DFT results

FeB (No. 187); DFT (PBEsol); average DOS within approximately ±0.2 eV of the Fermi level 0.433 states/eV per atom; Fermi velocity averaged over the Fermi surface 3.684 10⁵ m/s
Ni2MoTaTi2 (No. 99); DFT (r2SCAN); average DOS within approximately ±0.2 eV of the Fermi level 0.937 states/eV per atom; stiffness matrix element C11 228.9 GPa; stiffness matrix element C12 153.7 GPa; stiffness matrix element C13 132.9 GPa; stiffness matrix element C33 301.8 GPa; stiffness matrix element C44 -31.40 GPa
GaPdRhTi (No. 216); DFT (LDA); average DOS within approximately ±0.2 eV of the Fermi level 0.869 states/eV per atom; Fermi velocity averaged over the Fermi surface 2.662 10⁵ m/s
Mn2WVTa4 (No. 123), +3% biaxial strain in the (001) plane, other dimensions held; GAM; average DOS within approximately ±0.2 eV of the Fermi level 0.768 states/eV per atom; strain energy per atom 40.64 meV atom⁻¹; avg. in-plane stress (+ = tension) 13.66 GPa
Al5Ni2Hf (No. 139), -1.5% biaxial strain in the (001) plane; hybrid DFT (HSE06); average DOS within approximately ±0.2 eV of the Fermi level 0.210 states/eV per atom
AuPt2Ni2Sc (No. 44), +2.4% biaxial strain in the (001) plane; AM05; average DOS within approximately ±0.2 eV of the Fermi level 0.891 states/eV per atom
Li2IrHg (No. 139); LAK; average DOS within approximately ±0.2 eV of the Fermi level 0.350 states/eV per atom
Al5Cu3PtIr (No. 99); BEEF-vdW; average DOS within approximately ±0.2 eV of the Fermi level 0.368 states/eV per atom
TaSe2 (No. 42); HSE06+D3(BJ); average DOS within approximately ±0.2 eV of the Fermi level 0.622 states/eV per atom; Fermi velocity averaged over the Fermi surface 3.470 10⁵ m/s
L12 Cu3Pd, +2% uniaxial strain along [001]; vdW-DF; average DOS within approximately ±0.2 eV of the Fermi level 0.350 states/eV per atom; Fermi velocity averaged over the Fermi surface 7.539 10⁵ m/s
CoNi2InSb (P-6m2), -1.5% uniaxial strain along [1-100]; DFT (PBEsol); average DOS within approximately ±0.2 eV of the Fermi level 0.879 states/eV per atom; strain energy per atom 1.558 meV atom⁻¹; uniaxial stress (+ tensile, − compressive) -2.255 GPa
Ni3Co7 (No. 12); N12; average DOS within approximately ±0.2 eV of the Fermi level 1.070 states/eV per atom; DOS spin polarization near E_F -71.90 %; largest on-site spin moment 1.582 Bohr magnetons
PbLu (No. 141), on the lattice of UPb; DFT (r2SCAN); average DOS within approximately ±0.2 eV of the Fermi level 0.336 states/eV per atom; Fermi velocity averaged over the Fermi surface 5.556 10⁵ m/s
AgPd3Fe (No. 63); HISS; average DOS within approximately ±0.2 eV of the Fermi level 0.235 states/eV per atom; DOS spin polarization near E_F -24.98 %; largest on-site spin moment 3.674 Bohr magnetons
Rh2Co (C2/m), +1.5% uniaxial strain along [010]; DFT (r2SCAN); average DOS within approximately ±0.2 eV of the Fermi level 1.120 states/eV per atom; DOS spin polarization near E_F 1.43 %; largest on-site spin moment 2.136 Bohr magnetons
Au (Fm-3m), +0.75% biaxial strain in the (111) plane; DFT (LDA); average DOS within approximately ±0.2 eV of the Fermi level 0.280 states/eV per atom; Fermi velocity averaged over the Fermi surface 13.47 10⁵ m/s; avg. in-plane stress (+ = tension) 1.203 GPa